At the r²SCAN+rVV10 level, the reaction HfCp(NMe2)3 → C11H22HfN3* + H* (by C-H scission; HfCp(NMe2)3 = (cyclopentadienyl)tris(dimethylamido)hafnium) at a full inhibitor layer of butyltrihydroxysilane (bound by Si(nBu)(OH)3 → SiC4H11O3* + ½ H2; 5.1 per nm²), less one molecule per cell, on bare Ru(0001) (1.57 nm² cell) (remark: an unconfirmed saddle; the reference layer relaxed to a lower form) shows a Bader charge of the reacting Ru atom at the transition state of 0.01 e, a Bader charge of the reacting C atom at the transition state of 0.54 e and a Bader charge of the reacting H atom at the transition state of -0.22 e. According to r²SCAN+rVV10, the reaction Ru(EtCp)2 → C14H17Ru* + H* (by C-H scission; Ru(EtCp)2 = bis(ethylcyclopentadienyl)ruthenium) at a full inhibitor layer of acetic acid (bound by AcOH + OH* → C2H3O2* + H2O; 3.8 per nm²) on non-crystalline RuO₂ skin on Ru(0001) carrying 3.8 OH groups per nm² (native oxide of ruthenium, modelled) (A = 1.57 nm² per cell) (remark: an unconfirmed saddle; one patch of a glass that a learned potential made) has a Bader charge of the reacting Ru atom at the transition state of 1.02 e, a Bader charge of the reacting O atom at the transition state of -1.04 e, a Bader charge of the reacting C atom at the transition state of -0.24 e and a Bader charge of the reacting H atom at the transition state of 0.57 e.